Task: estimate the r2SCAN+D3(BJ) result for a neutral Te vacancy in Ag2InGaTe4 (I-42m) (32-atom cell, from the pure elements).
Answer: E$_{form}$ 2.20 eV